Computed values

Compound  Symmetry  System  Theory  Electron affinity [eV]
KSbO3  R-3  (10-11) surface, 13.6 Å film  GGA-PBEsol  2.31